[r2SCAN+SOC] tetragonal In9LaCa2 (P4/mmm, No. 123), Sr atom occupying a Ca lattice site (Sr_Ca), site fraction 1/4: density of states within about 0.4 eV of the Fermi level = 0.480 states/eV per atom
[rSCAN] monoclinic AlB3N2P2 (Cm, No. 8), 2D slab, number of layers: 1 (remark: doubtful): ionization energy = 5.57 eV
[r2SCAN] hexagonal Zn3PtY3Si2 (P-62m, No. 189), (10-10) face, d_slab = 5.9 Å: mean distance to the nearest neighbour = 2.700 Å, distance between the film's outermost nuclei = 4.844 Å, shortest distance between two atoms = 2.569 Å
[HSE06] tetragonal ordered Sc0.75In0.125Al0.125N (P-42m, No. 111): calculated widest gap near the Fermi level = 3.370 eV, calculated gap between filled and empty levels = 3.370 eV
[HSE03] tetragonal Au2Ta3 (I4/mmm, No. 139), (001) face, d_slab = 15.2 Å (remark: doubtful: it includes the strain energy of another functional's geometry): surface energy = 1.79 J/m²
[AM05] tetragonal Al2GaZnMg (I4mm, No. 107), Hg atom occupying an Al lattice site (Hg_Al), site fraction 1/10 (remark: doubtful: it includes the strain energy of another functional's geometry): substitution energy = 0.21 eV
[r2SCAN] monoclinic Cu2Au5 (C2/c, No. 15), (001) face, d_slab = 10.8 Å (remark: doubtful: the cells may differ in a second way, such as a distortion that only some of them made, so their differences needn't come from the stated change): mean distance to the nearest neighbour = 2.569 Å, distance between the film's outermost nuclei = 9.686 Å, shortest distance between two atoms = 2.490 Å
[PBEsol] monoclinic Pd7MgSb2As2 (C2/m, No. 12) (remark: doubtful: it relaxed to a cell whose proportions differ from the given one's by over 8%; without LO-TO splitting): highest zone-center phonon = 271 cm⁻¹